First-principles data

We ran DFT-r2SCAN on Ti2IrGa3 in P63/mmc and found that its K_0 is 142 GPa.

When tetragonal Ag2MgGeTe4 in I-42m, tetragonal (wavelength: 780, thickness: 2000, diameter: 20, bias: 3, gap: HSE06, bands: hse06) is calculated with AMSET (on HSE06's bands), the μ_n (photodiode) is 1093.8 cm² V⁻¹ s⁻¹ and the hole mobility in the photodiode is 192.9 cm² V⁻¹ s⁻¹.

We ran r²SCAN+rVV10 on Au2InGa2 in P63/mmc and found that its intraband plasma frequency for a-axis polarisation is 7.31 eV, its plasma energy along the b direction is 7.31 eV, its Drude plasma frequency for E ∥ c is 4.61 eV and its largest principal value of the plasma frequency tensor is 7.31 eV.

We ran DFT-r2SCAN on hexagonal Ba4Nb2O9 in P-6, hexagonal and found that its ΔH_f is -3.14 eV/atom.